* Ge-Ge bond cleavage by HF in the germanium cluster model GeH2(OH)-GeH3 in water, 3 further explicit waters, etchant at 1 mol/L, associative path: LC-ωPBE-D3(BJ)/SMD//B3LYP-D4 (remark: this method missed its lab check; the change with temperature is unreliable; ωB97M-V's barriers for Ge and SiGe are far above those from measured etch rates) log10 of the pseudo-first-order Eyring rate constant per bond in s⁻¹ at 80 °C and 1 mol/L etchant -12.0
* B–F bond cleavage in [B(OH)2F–F]⁻ via acid hydrolysis with aqueous H3O⁺, 3 further explicit waters, etchant at 1 mol/L, dissociative path: PBE0-D3(BJ)/SMD//B3LYP-D4 (remark: this method missed its lab check; the change with temperature is unreliable) log10 of the pseudo-first-order Eyring rate constant per bond in s⁻¹ at 80 °C and 1 mol/L etchant 4.9, log10 of the pseudo-first-order Eyring rate constant per bond in s⁻¹ at 160 °C and 1 mol/L etchant 4.6
* the aqueous cleavage of the Ga-P bond of GaCl2(H2O)-PH2 (a cluster model of GaP) by OH⁻, 3 further explicit waters, etchant at 1 mol/L, hydrolysis: PBE0-D3(BJ)/SMD//B3LYP-D4 (remark: this method missed its lab check; the change with temperature is unreliable; the metal has fewer neighbors than in many solids, so may react far more easily than its film; the metal may hold too few waters; ωB97M-V's barriers on metals are below measured ones) log10 of the pseudo-first-order Eyring rate constant per bond in s⁻¹ at 80 °C and 1 mol/L etchant -3.2
* Ge–Si bond-breaking reaction in the etching of SiGe by aqueous OH⁻ with N(CH3)4⁺, modeled by the GeH2(SiH3)-SiH3 cluster, 3 further explicit waters, etchant at 1 mol/L, its parts already together, direct path with no adduct: r2SCAN-D4/SMD//B3LYP-D4 (remark: this method missed its lab check; the change with temperature is unreliable; ωB97M-V's barriers for Ge and SiGe are far above those from measured etch rates) log10 of the Eyring rate constant per bond (s⁻¹) at 80 °C and 1 M preassociated etchant -5.8
* the aqueous cleavage of the Si-O bond of Si(OSiH3)2(CH3)-OSiH3 (a cluster model of a low-k organosilicate) by HF, 3 further explicit waters, etchant at 1 mol/L, associative path: r2SCAN-D4/SMD//B3LYP-D4 (remark: this method missed its lab check; the change with temperature is unreliable) log10 of the pseudo-first-order Eyring rate constant per bond in s⁻¹ at 80 °C and 1 mol/L etchant 1.8
* splitting by H3PO4, with water as the solvent, of the Si–O bond in the SiH2(SiH3)-OH cluster used to model silicon, 3 further explicit waters, etchant at 1 mol/L, associative path: PBE0-D3(BJ)/SMD//B3LYP-D4 (remark: this method missed its lab check; the change with temperature is unreliable) log10 of the pseudo-first-order Eyring rate constant per bond in s⁻¹ at 80 °C and 1 mol/L etchant 4.0, log10 of the pseudo-first-order Eyring rate constant per bond in s⁻¹ at 160 °C and 1 mol/L etchant 4.0
* HF2⁻-induced splitting of Si(OSiH3)(OH)2-OSiH3 (SiO2 model cluster) at its Si–O bond under aqueous conditions, 3 further explicit waters, etchant at 1 mol/L, associative path: DLPNO-CCSD(T)/CBS//B3LYP-D4 plus ωB97M-V/SMD solvation (remark: this method missed its lab check; the change with temperature is unreliable) log10 of the pseudo-first-order Eyring rate constant per bond in s⁻¹ at 80 °C and 1 mol/L etchant 2.4
* aqueous-phase hydrolysis of the Si-O linkage by water in the Si(OH)3-OSiH3 cluster representing SiO2, 1 further explicit water, in pure water, associative path: ωB97M-V/C-PCM//B3LYP-D4 (remark: this method missed its lab check; the change with temperature is unreliable) log10 of the pseudo-first-order Eyring rate constant per bond in s⁻¹ at 80 °C in pure water -5.9, log10 of the pseudo-first-order Eyring rate constant per bond in s⁻¹ at 160 °C in pure water -4.1
* the aqueous cleavage of the B-O bond of [B(OH)3-OSiH3]⁻ (a cluster model of borosilicate glass) by water, 3 further explicit waters, in pure water, dissociative path: r2SCAN-D4/SMD//B3LYP-D4 (remark: this method missed its lab check; the change with temperature is unreliable) log10 of the pseudo-first-order Eyring rate constant per bond in s⁻¹ at 80 °C in pure water 7.5, log10 of the pseudo-first-order Eyring rate constant per bond in s⁻¹ at 160 °C in pure water 7.1
* the aqueous cleavage of the B-O bond of B(OH)2-OSi(OH)3 (a cluster model of borosilicate glass) by water (helped by H3PO4), 3 further explicit waters, etchant at 1 mol/L, associative path: ωB97M-V/C-PCM//B3LYP-D4 (remark: this method missed its lab check; the change with temperature is unreliable) log10 of the pseudo-first-order Eyring rate constant per bond in s⁻¹ at 80 °C and 1 mol/L etchant 3.0, log10 of the pseudo-first-order Eyring rate constant per bond in s⁻¹ at 160 °C and 1 mol/L etchant 2.7
* Si-N cleavage reaction in the SiN_x wet etch by aqueous HF (model cluster Si(NH2)F2-NH2), 3 further explicit waters, etchant at 1 mol/L, associative path: ωB97M-V/C-PCM//B3LYP-D4 (remark: this method missed its lab check; the change with temperature is unreliable; ωB97M-V's Si-N barriers are far below those from measured etch rates) log10 of the pseudo-first-order Eyring rate constant per bond in s⁻¹ at 80 °C and 1 mol/L etchant 5.6
* aqueous-phase hydrolysis of the Ge-Si linkage by water in the Ge(SiH3)2F-SiH3 cluster representing SiGe, 3 further explicit waters, in pure water, associative path: PBE0-D3(BJ)/SMD//B3LYP-D4 (remark: this method missed its lab check; the change with temperature is unreliable; ωB97M-V's barriers for Ge and SiGe are far above those from measured etch rates) log10 of the pseudo-first-order Eyring rate constant per bond in s⁻¹ at 80 °C in pure water -12.1, log10 of the pseudo-first-order Eyring rate constant per bond in s⁻¹ at 160 °C in pure water -9.0
* the aqueous cleavage of the Si-N bond of Si(NHSiH3)3-NH2 (a cluster model of silicon nitride) by water (helped by HF), 3 further explicit waters, etchant at 1 mol/L, associative path: r2SCAN-D4/SMD//B3LYP-D4 (remark: this method missed its lab check; the change with temperature is unreliable; ωB97M-V's Si-N barriers are far below those from measured etch rates) log10 of the pseudo-first-order Eyring rate constant per bond in s⁻¹ at 80 °C and 1 mol/L etchant 0.6
* aqueous Si-O bond rupture in the Si(NHSiH3)(OSiH3)(OH)-OSiH3 cluster model of Si oxynitride with OH⁻ as the etching species, 3 further explicit waters, etchant at 1 mol/L, associative path: ωB97M-V/C-PCM//B3LYP-D4 (remark: this method missed its lab check; the change with temperature is unreliable) log10 of the pseudo-first-order Eyring rate constant per bond in s⁻¹ at 80 °C and 1 mol/L etchant 6.1
* OH⁻-induced splitting of Si(OSiH3)2(OCH3)-OSiH3 (SiO2 model cluster) at its Si–O bond under aqueous conditions, 3 further explicit waters, etchant at 1 mol/L, associative path: PBE0-D3(BJ)/SMD//B3LYP-D4 (remark: this method missed its lab check; the change with temperature is unreliable) log10 of the pseudo-first-order Eyring rate constant per bond in s⁻¹ at 80 °C and 1 mol/L etchant 2.0
* splitting of Si(OH)3-OAs(OH)2 (model cluster for arsenic-doped oxide) at its Si–O bond with HF as the etchant in aqueous medium, 3 further explicit waters, etchant at 1 mol/L, associative path: PBE0-D3(BJ)/SMD//B3LYP-D4 (remark: this method missed its lab check; the change with temperature is unreliable) log10 of the pseudo-first-order Eyring rate constant per bond in s⁻¹ at 80 °C and 1 mol/L etchant 4.1
* the aqueous cleavage of the Sn-O bond of Sn(OH)3-OSn(OH)3 (a cluster model of SnO2) by F⁻, no further explicit waters, etchant at 1 mol/L, a path on which the metal first binds the new group: r2SCAN-D4/SMD//B3LYP-D4 (remark: this method missed its lab check; the change with temperature is unreliable; the metal has fewer neighbors than in many solids, so may react far more easily than its film; the metal may hold too few waters; with so few waters the separated reactants lie too high, so the etchant seems too reactive; ωB97M-V's barriers on metals are below measured ones; forms with a further bridge, which can be much lower, were left out) log10 of the pseudo-first-order Eyring rate constant per bond in s⁻¹ at 80 °C and 1 mol/L etchant -2.7
* breaking of the germanium-germanium bond in Ge(GeH3)3-GeH3 (a molecular model of germanium) by the HF2⁻ ion in water, 3 further explicit waters, etchant at 1 mol/L, direct path with no adduct: r2SCAN-D4/SMD//B3LYP-D4 (remark: this method missed its lab check; the change with temperature is unreliable; ωB97M-V's barriers for Ge and SiGe are far above those from measured etch rates) log10 of the pseudo-first-order Eyring rate constant per bond in s⁻¹ at 80 °C and 1 mol/L etchant -13.4
* breaking of the Si-N bond of the SiN_x model cluster Si(OH)F2-NHSiH3 by the HF/H3O⁺ pair in water, 3 further explicit waters, etchant at 1 mol/L, its parts already together, associative path: LC-ωPBE-D3(BJ)/SMD//B3LYP-D4 (remark: this method missed its lab check; the change with temperature is unreliable; ωB97M-V's Si-N barriers are far below those from measured etch rates) log10 of the Eyring rate constant per bond (s⁻¹) at 80 °C and 1 M preassociated etchant 3.6
* aqueous cleavage of the Ga-O bond of Ga(OH)2(H2O)-OSn(OH)3 (a cluster model of an oxide of In, Ga, Zn or Sn, such as IGZO or ITO) by OH⁻, 3 further explicit waters, etchant at 1 mol/L, hydrolysis: PBE0-D3(BJ)/SMD//B3LYP-D4 (remark: this method missed its lab check; the change with temperature is unreliable; the metal has fewer neighbors than in many solids, so may react far more easily than its film; the metal may hold too few waters; ωB97M-V's barriers on metals are below measured ones; forms with a further bridge, which can be much lower, were left out) log10 of the pseudo-first-order Eyring rate constant per bond in s⁻¹ at 80 °C and 1 mol/L etchant 9.0
* wet-etch step in which HF in water breaks the Ga-N bond of the GaN cluster model GaCl2(H2O)-NH2, 3 further explicit waters, etchant at 1 mol/L, a path on which the metal first binds the new group: PBE0-D3(BJ)/SMD//B3LYP-D4 (remark: this method missed its lab check; the change with temperature is unreliable; the metal has fewer neighbors than in many solids, so may react far more easily than its film; the metal may hold too few waters; ωB97M-V's barriers on metals are below measured ones) log10 of the pseudo-first-order Eyring rate constant per bond in s⁻¹ at 80 °C and 1 mol/L etchant 4.2
* aqueous cleavage of the Si-Si bond of SiF-Si under the dimer of a nine-atom cage cut from Si(100) and capped with H (a cluster model of silicon) by HF, 3 further explicit waters, etchant at 1 mol/L, associative path: ωB97M-V/C-PCM//B3LYP-D4 (remark: this method missed its lab check; the change with temperature is unreliable) log10 of the pseudo-first-order Eyring rate constant per bond in s⁻¹ at 80 °C and 1 mol/L etchant -2.8
* Si–O cleavage reaction Si(CH3)3–OSiH3 + HF2⁻ + NH4⁺ in water (cluster model of low-κ OSG), 3 further explicit waters, etchant at 1 mol/L, its parts already together, direct path with no adduct: r2SCAN-D4/SMD//B3LYP-D4 (remark: this method missed its lab check; the change with temperature is unreliable) log10 of the Eyring rate constant per bond (s⁻¹) at 80 °C and 1 M preassociated etchant 0.2
* aqueous cleavage of the Si-Si bond of SiH(OSiH3)2-SiH3 (a cluster model of silicon's native oxide) by F⁻, 3 further explicit waters, etchant at 1 mol/L, associative path: r2SCAN-D4/SMD//B3LYP-D4 (remark: this method missed its lab check; the change with temperature is unreliable; B3LYP-D4 and ωB97M-V disagree, so the saddle may be misplaced) log10 of the pseudo-first-order Eyring rate constant per bond in s⁻¹ at 80 °C and 1 mol/L etchant 3.0